Calculated properties

When gaseous NbF3 (name: niobium trifluoride) is calculated with binary-encounter-Bethe (BEB) theory on G0W0 levels//ωB97X-D3(BJ) (remark: not checked against measurements; a ground state's spin is unsure), the total ionization cross section at an incident electron energy of 10 eV is 0.156 Å², the total ionization cross section at an incident electron energy of 12 eV is 0.434 Å², the total ionization cross section at an incident electron energy of 15 eV is 0.803 Å², the total ionization cross section at an incident electron energy of 20 eV is 2.26 Å², the total ionization cross section at an incident electron energy of 30 eV is 4.61 Å² and the total ionization cross section at an incident electron energy of 50 eV is 6.91 Å².